Computed values

[PBEsol on r²SCAN+rVV10 geometries] (110) slab in vacuum with 10 cation layers cleaved from bulk rock-salt GaN (space group Fm-3m), adsorbate-free (remark: not checked against measurements): energy of the crystal that it was cut from relative to the bulk wurtzite (P63mc) phase = 873.2 meV per cation